formula & symmetry & system & theory & remark & quadrupole coupling eQVzz/h of ⁶⁹Ga [MHz] & net spin on the atom (in its Voronoi cell) [electrons] \\
\hline
wurtzite GaN & P63mc & O on N's site next to interstitial F, charge +1, spin 1/2, about C1 symmetry, nucleus: Ga with 4 N at 1.94 Å, 1.94 Å from the atom with the most spin & PBEsol on HSE06 geometries & this charge is never the stable one & 13.9 & -0.004 \\